Calculated properties

Q: What does PBEsol on r2SCAN+rVV10 geometries give for a freestanding (1̄11)-oriented monoclinic Hf₀.₅Zr₀.₅O₂ (P21/c) thin film with a thickness of 6 cation layers (Hf and Zr in alternate planes, with 2 H2O taken up on each face, doped with 1 Ge for Hf per 44 Å² cell, dopants in the middle layers) (remark: not checked against measurements)?
A: The solution energy (taking up rutile GeO2 and giving off monoclinic HfO2) is 1.008 eV per Ge.

Q: What does r2SCAN give for monolayer Al₂SSe₂ in the α-In₂Se₃ structure with atomic sequence S–Al–Se–Al–Se from bottom to top (polar form = fourfold metal below, uniform switching path, fixed lattice constants) (remark: not checked against measurements)?
A: The switching barrier (from the polar form) is 163.11 meV per 5-atom cell and the switching barrier (back from the reversed form) is 107.43 meV per 5-atom cell.

Q: What does r2SCAN+rVV10 give for the etch step (*Ge)(*GeF)GeF2 + HF(g) → (*Ge)GeF3 + *GeHF (HF breaking the Ge-Ge chain bond; once the site has reacted with 1 F2) on F/Ge(110) at a coverage of one F on every top-layer Ge atom (cell area 1.36 nm²)?
A: The Ge-F distance at the transition state (a bond that the reaction forms) is 2.02 Å, the Ge-H distance at the transition state (a bond that the reaction forms) is 2.09 Å, the F-H distance at the transition state (a bond that the reaction breaks) is 1.01 Å and the Ge-Ge distance at the transition state (a bond that the reaction breaks) is 3.35 Å.

Q: What does r2SCAN give for an In atom (bonded to 6 O; 3.29 Å from the defect) at interstitial H (charge -1; as a hydroxyl; nearest metals Ga at 2.6 Å, In at 2.7 Å, In at 2.9 Å, In at 2.9 Å and Ga at 2.9 Å) in amorphous ternary oxide containing indium and gallium in a mole ratio of 1 to 1 (remark: not checked against measurements; a learned potential made the glass; metals trap two of the electrons, and in HSE06 such forms are almost never as stable as charge +1; without the cell's charged background, about 0.2 eV higher per unit of positive charge; with the core hole its sign may differ)?
A: The initial-state In 1s binding-energy shift (relative to its element's mean in the defect-free film) is -0.03 eV and the initial-state In 1s binding-energy shift (relative to the same atom without the defect) is -0.08 eV.

Task: estimate the PBEsol ΔSCF on HSE06 geometries result for an N atom (bonded to 3 Si at 1.65 to 1.78 Å; 2.8 Å from the defect's centre; 3.7 Å into the amorphous Si3N4 from the other interface) at an N vacancy (charge +1; 4.3 Å into the amorphous Si3N4 from the interface) in a stack of Si₃N₄/Si(001) interface (remark: atoms' shifts narrowly missed their lab check; one small model of the interface).
Answer: core-level N 1s binding-energy shift (relative to the mean line inside the amorphous Si3N4 without the defect) 1.29 eV, initial-state part of the N 1s shift (relative to the mean line inside the amorphous Si3N4 without the defect) 1.44 eV and final-state (screening) part of the N 1s shift (relative to the mean line inside the amorphous Si3N4 without the defect) -0.15 eV

Task: estimate the harmonic transition-state theory on RPBE//rev-vdW-DF2 result for the reaction Rh(acac)(cod)* → Rh(cyclo[CH2CH2CHCHCH2CHCHCH])(acac)* + H* on Rh(211) precovered with 7.3 CO per nm² (1.78 nm² cell, acac: acetylacetonate, cod: 1,5-cyclooctadiene) (remark: may be too fast, as any rise to the separated fragments isn't counted; the reactant is unbound in this method, so this means little).
Answer: log10 of the forward rate constant in s⁻¹ (200 °C) -9.7, log10 of the forward rate constant in s⁻¹ (300 °C) -5.9 and log10 of the forward rate constant in s⁻¹ (400 °C) -3.2

Task: estimate the DD-PBE0 on HSE06 geometries result for W on Hf's site in HfZrO4 (space group Pc) (polar orthorhombic phase, Hf and Zr in alternate (001) planes, charge -1, spin 3/2, about C1 symmetry, nucleus: Zr with 7 O at 2.05 to 2.24 Å, 3.41 Å from the atom with the most spin).
Answer: net spin on the atom (in its Voronoi cell) 0.009 electrons

Q: What does HSE06 on r2SCAN geometries give for an In atom (neighbours O at 2.11, 2.15, 2.26 and 2.28 Å; H at 1.76 Å; nearest metal Zn at 3.00 Å; 1.76 Å from the defect) at an O vacancy with one H 4.2 Å away (charge +1; as H on metal; the missing O was bonded to 3 In and 1 Zn; the metals nearest to the vacant site are In at 2.0 Å, In at 2.3 Å, In at 2.5 Å, Zn at 2.6 Å and Zn at 2.6 Å) in amorphous ternary oxide containing indium and zinc in a mole ratio of 1 to 1 (remark: such values missed their lab check, which had only other elements; a learned potential made the glass)?
A: The quadrupole coupling C_Q of ¹¹⁵In is -269 MHz and the field-gradient asymmetry η is 0.50.

Q: What does DD-RSH-CAM give for the point defect Li_{Ga} in Al₃GaP₄ (space group #215) (alloy with ordered site occupancies)?
A: The lowest stable charge is -2 e.

Q: What does LAK on r2SCAN geometries give for a Zn atom (bonded to 4 O; 3.90 Å from the defect) at interstitial H (charge -1; as H on metal; nearest metals Zn at 1.7 Å, Zn at 1.7 Å, Zn at 1.7 Å, Zn at 3.3 Å and Zn at 3.4 Å) in amorphous ternary oxide containing indium and zinc in a mole ratio of 1 to 5 (remark: such values missed their lab check; a learned potential made the glass; usually not the lowest form at this charge)?
A: The quadrupole coupling C_Q of ⁶⁷Zn is 14.1 MHz.

Task: estimate the r2SCAN result for the C-F pair (interstitial C and F off-centre on a vacant Ru site) in Ru (space group P63/mmc) (96-site supercell, 4.79 Å apart, sharing no host neighbours, C beside 6 Ru, F beside 3 Ru).
Answer: displacement of F off the lattice site 0.71 Å

Task: estimate the r2SCAN + T-matrix and Boltzmann transport result for the point defect Pb_{In} in GaInZnO₄ (space group #160) (ordered host, defect charge +1, carrier scattering of phonons omitted, direction-averaged) (remark: this method missed its lab check on dopants that give free carriers; the defect's scattering is probably a little low; the real, disordered material conducts heat much less well).
Answer: threshold defect concentration (lowering the lattice thermal conductivity at 300 K by 10%) 7.8e+19 cm⁻³

Task: estimate the DD-r2SCAN result for a Si_{Al}-Hᵢ pair in sapphire (Al₂O₃) (M_tot = 1 μ_B at q = -1, M_tot = 0 μ_B at q = -2, metastable state at q = -1) (remark: it has rearranged away from the named sites; such values missed their lab check).
Answer: emission width at 0 K (hole capture at charge -2) 0.90 eV

Q: What does binary-encounter-Bethe (BEB) theory on G0W0 levels//ωB97X-D3(BJ) give for gaseous Ir(NH3) (name: ammineiridium) (remark: not checked against measurements)?
A: The total electron-impact ionization cross section at 50 eV is 14.3 Å², the total electron-impact ionization cross section at 70 eV is 14.3 Å², the total electron-impact ionization cross section at 100 eV is 13.4 Å², the total electron-impact ionization cross section at 200 eV is 10.3 Å², the total electron-impact ionization cross section at 500 eV is 5.97 Å² and the total electron-impact ionization cross section at 1000 eV is 3.59 Å².

Task: estimate the r2SCAN result for an O atom (bonded to 2 Ga and 1 Zn; 3.49 Å from the defect) at interstitial H (charge -1; as a hydroxyl; nearest metals Ga at 2.5 Å, Zn at 2.5 Å, Zn at 2.5 Å, Ga at 3.0 Å and Ga at 3.0 Å) in amorphous Ga-Zn oxide (Ga:Zn = 2:1) (remark: such values missed their lab check; a learned potential made the glass; metals trap two of the electrons; includes a lasting rearrangement of the glass).
Answer: quadrupole coupling C_Q of ¹⁷O 3.36 MHz and field-gradient asymmetry η 0.75

Q: What does rev-vdW-DF2 give for a lone P adatom on an octahedrally coordinated (1T) HfS₂ monolayer (remark: not checked against measurements)?
A: The adsorption energy from the free atom (negative if bound) is -1.403 eV.